Simulation summary

When Ag at the Σ13 (431)[-111] symmetric tilt grain boundary in fcc Cu (most stable site, one solute atom per 0.98 nm²) is calculated with r²SCAN, the shortest Ag-Cu distance from the solute is 2.59 angstrom, the Bader charge of the silver solute is -0.07 e and the Voronoi atomic volume of segregated Ag is 14.7 Å³. When Ag at the coincidence-site interface formed by joining Cu(111) to Ru(0001) (energetically preferred site, coverage of one solute per 0.72 nm², surface cells matched 13:12, misorientation 16.1°, Ru in-plane strains -2.7% and -2.7%) is calculated with r²SCAN (remark: an idealized interface, with no sites tried inside the Ru), the shortest Ag-Cu distance from the solute is 2.56 angstrom, the Bader charge of the silver solute is -0.17 e and the Voronoi atomic volume of segregated Ag is 12.4 Å³. When Ag at the coherent Cu(111)/bilayer h-BN interface (minimum-energy site, areal solute density 1/0.66 nm⁻², commensurate 1:1 surface cells, θ = 0°, ε(BN) = 0.7%, 0.7%) is calculated with r²SCAN+rVV10 (remark: an idealized interface, with no sites tried inside the BN), the shortest Ag-Cu distance from the solute is 2.59 angstrom, the shortest Ag-N distance from the solute is 2.90 angstrom, the shortest Ag-B distance from the solute is 3.25 angstrom, the Bader charge of the silver solute is -0.12 e, the Hirshfeld magnetic moment of the Ag solute is 0.00 μ_B and the Voronoi atomic volume of segregated Ag is 15.0 Å³. We ran r²SCAN on interfacial Ag at coincident Cu(001)/TiN(001) (minimum-energy site, areal solute density 1/0.83 nm⁻², commensurate 13:9 surface cells, θ = 33.7°, ε(TiN) = 1.5%, 1.5%) (remark: an idealized interface, with no sites tried inside the TiN) and found that its shortest Ag-Cu distance from the solute is 2.57 angstrom, its Bader charge of the silver solute is -0.08 e and its Voronoi atomic volume of segregated Ag is 14.2 Å³.